Calculations on ordered Cd₀.₄Zn₀.₆S₀.₄Se₀.₆ (space group R3m, #160) (under biaxial strain of +2% in the (11-20) plane) with hybrid DFT (HSE06) yield a lowest zone-center optical phonon frequency (negative if imaginary) of 32.41 cm-1.
Calculations on Hf₃C₂ (space group P-3m1, #164) with hybrid DFT (HSE06) yield a lowest zone-center optical phonon frequency (negative if imaginary) of 93.15 cm-1.
With DFT-PBEsol, we obtain for V₅Al (space group P4/mmm, #123) a lowest zone-center optical phonon frequency (negative if imaginary) of 116.7 cm-1.
With DFT (r2SCAN), we obtain for NaHBrI (space group Pm) a lowest zone-center optical phonon frequency (negative if imaginary) of 31.62 cm-1, an average ε∞ of 2.900 and a mean long-wavelength refractive index of 1.703.
Calculations on D022 TaPd₃ (+2.4% [100] uniaxial strain) with hybrid DFT (HSE06) yield a lowest zone-center optical phonon frequency (negative if imaginary) of 113.6 cm-1.
With PET-MAD-S 1.6 (machine-learned potential), we obtain for Sr2AuCuAs2 (space group P-6m2) a lowest zone-center optical phonon frequency (negative if imaginary) of 65.51 cm-1.
With DFT-PBEsol, we obtain for Y2N (space group I41/amd) a lowest zone-center optical phonon frequency (negative if imaginary) of 133.7 cm-1.
Calculations on Ca₂NbO₄ (space group I4/mmm, #139) with hybrid DFT (HSE06) yield a lowest zone-center optical phonon frequency (negative if imaginary) of -58.06 cm-1.
With MACE-MPA-0 (machine-learned potential), we obtain for Sc₂InSb (space group R-3m, #166) a lowest zone-center optical phonon frequency (negative if imaginary) of 81.61 cm-1.
Calculations on Na₂LaYSe₄ (space group P2/m, #10) with DFT-PBEsol yield a lowest zone-center optical phonon frequency (negative if imaginary) of 59.24 cm-1, an average ε∞ of 6.143 and a mean long-wavelength refractive index of 2.479.
With DFT-PBEsol, we obtain for KAgF₆ (space group R-3m, #166) (under 6 GPa) a lowest zone-center optical phonon frequency (negative if imaginary) of -81.51 cm-1.
With N12, we obtain for Hf₂SnSb₃ (space group P-4m2, #115) a lowest zone-center optical phonon frequency (negative if imaginary) of 70.66 cm-1.
With hybrid DFT (HSE06), we obtain for Ge3Si5 (space group R3m) (-1.6% uniaxial strain along [0001]) a lowest zone-center optical phonon frequency (negative if imaginary) of 63.97 cm-1.
Calculations on Zr2Se (space group P63/mmc) (+0.5% biaxial strain in the (11-20) plane) with DFT-PBEsol yield a lowest zone-center optical phonon frequency (negative if imaginary) of 77.89 cm-1.
Calculations on Tl₄InBr₃I₂ (space group C2/m, #12) with DFT-PBEsol yield a lowest zone-center optical phonon frequency (negative if imaginary) of 19.32 cm-1, an average ε∞ of 6.046 and a mean long-wavelength refractive index of 2.459.
Calculations on CrVO4-type AlPO₄ with DFT (r2SCAN) yield a lowest zone-center optical phonon frequency (negative if imaginary) of 229.1 cm-1, an orientation-averaged phonon thermal conductivity at 300 K of 18.17 W m⁻¹ K⁻¹ and a directionally averaged lattice thermal conductivity at 300 K without isotope scattering of 18.19 W m⁻¹ K⁻¹.